Computed values

r²SCAN with HSE06 band edges predicts that Mo substituting for vanadium (Mo_{V}) in sulvanite-type copper vanadium selenide (in the growth that favours it most) (remark: further charges may be stable) has an E_f(q = +1, EF = E_VBM) of -0.69 eV, an E_f(q = 0, EF = E_VBM) of 0.35 eV and an E_f(q = -1, EF = E_VBM) of 2.34 eV.

HSE06 gives the (110) surface of Ag3Rh(PO4)2 (C2/m, monoclinic) (terminated by AgO (out of AgPO), with P (out of AgPO) and 2 O beneath, from the bulk band edges) a conduction band minimum below the vacuum level of 4.03 eV.